Calculated properties

At the rev-vdW-DF2 level, cyclo[CCHCHCHCH]/η2-CuAl(001), Al/Cu termination, axes b < c < a (remark: this method missed its lab check) shows an E_form using CH4 gas and H2 gas as references of 5.09 eV.

According to r²SCAN-D4/SMD//B3LYP-D4, the aqueous cleavage of the Si-O bond of Si(CH3)2-O in the ring Si(CH3)2O(SiH2O) (a cluster model of a low-k organosilicate) by water (3 additional explicit water molecules, pure water, associative mechanism) (remark: this method missed its lab check) has a maximum Gibbs energy rise from the reactants or any minimum to a later transition state at 25 °C of 45.9 kJ/mol and a log10(k_Eyring/s⁻¹) per bond at 25 °C in pure water of 4.7.

According to PBEsol, the band of the bend of OH bonded to two Al (the highest in wavenumber of 4 such; one mode per cell) at the reacting site after the step O-SiMe3* + AlMe3 → O-AlMe2* + SiMe4 (earlier: SiMe3(NMe2) binds at O-H and loses NMe2 as HNMe2) on hydroxyl-terminated α-Al2O3(0001) (15.3 μ-OH/nm²) (cell area 1.4 nm²) (remark: such values missed their lab check in r2SCAN+rVV10; the product may have lower forms) has a vibrational frequency in the harmonic approximation of 1024 1/cm.

At the HSE06 ΔSCF on r²SCAN geometries level, an O atom (neighbours Ga at 1.81 Å (which has 4 O), Ga at 1.83 Å (4 O), Ga at 1.90 Å (3 O); 3.01 Å from the defect) at an O vacancy with one H 2.6 Å away (charge -1; as H on metal; the missing O was bonded to 4 Ga; the metals nearest to the vacant site are Ga at 1.5 Å, Ga at 1.8 Å, Ga at 2.3 Å, Ga at 2.3 Å and Ga at 3.3 Å) in amorphous Ga2O3 (remark: not checked against measurements; a learned potential made the glass; metals trap two of the electrons; without the cell's charged background, about 0.2 eV higher per unit of positive charge) shows a XPS chemical shift ΔEb of the O 1s level relative to its mean in the defect-free film of -0.11 eV.